Simulation summary

Bi2CdMnO6 [C2/c] / r2SCAN+U / elastic shear modulus 50 GPa / Young's modulus 130 GPa
calcite-type GaBO3 [R-3c] / r2SCAN meta-GGA / largest principal value of the r2SCAN BTE lattice thermal conductivity tensor at 300 K 17.51 W/(m·K) / lattice thermal conductivity enhancement on isotopic purification at 300 K (r2SCAN) 1.98 %